Within SCAN, a neutral V_{Sn} center (next to 3 Ge and 1 Sn) in Sn3Ge7Si2 (C2) (36-site supercell) is found to have an electronic DOS in a window of about ±0.4 eV centered on the Fermi energy of 0.171 states/eV per atom.
Within WC, AgCuAl (P21/m) (remark: doubtful: it includes the strain energy of another functional's geometry) is found to have a ΔHf of -0.11 eV/atom.
Within MACE-MPA-0 (machine-learned potential), CaH2PbO2Br2 (Cm) is found to have a volume per atom of 19.2 A^3/atom.
A neutral Se_{Te} center (site 1 of 2) in La8Bi3Te4Se (R-3m) (32-site supercell) was studied in hybrid DFT (HSE06), where its electronic DOS in a window of about ±0.4 eV centered on the Fermi energy equals 0.451 states/eV per atom.
A (110) slab of ScZr4Ru5 (P4/mmm) (6.8-Å-thick slab) was studied in vdW-DF-cx, where its WF equals 4.02 eV.
A (100) slab of Rb2NiBr5 (I4mm) (11.1-Å-thick slab) was studied in DFT (r2SCAN), where its maximum local spin moment equals 0.966 Bohr magnetons.
YAsTe (P4/nmm) was studied in MS-PBEl, where its electronic DOS in a window of about ±0.4 eV centered on the Fermi energy equals 0.314 states/eV per atom.
In2Ga4Te3S3 (Cm) was studied in r2SCAN+D3(BJ)-ATM (remark: doubtful), where its directional harmonic mean hole mass ⟨1/mh*⟩⁻¹ equals 0.535 m_e.
The (100) surface of GaAl3BAs5 (Imm2) (7.7 Å film) was studied in DFT-LDA, where its electron affinity χ equals 4.58 eV.
Ir13AuRh2 (C2) (far pair) was studied in r2SCAN+SOC (remark: doubtful: it includes the strain energy of another functional's geometry), where its defect–defect interaction energy (negative if attractive) equals 0.045 eV.
Within optPBE-vdW, an As_{Si} center in Mg3Si2 (P4/mbm) (1 out of 16) is found to have an electronic DOS in a window of about ±0.4 eV centered on the Fermi energy of 0.311 states/eV per atom.
Within DFT (r2SCAN), hexagonal gallium(III) sulfide (P61) is found to have a computed width of the largest electronic gap close to EF of 2.307 eV and a computed HOMO-LUMO gap of 2.307 eV. As measured, Ga2S3 (Cc) has a band gap of 3.2 eV.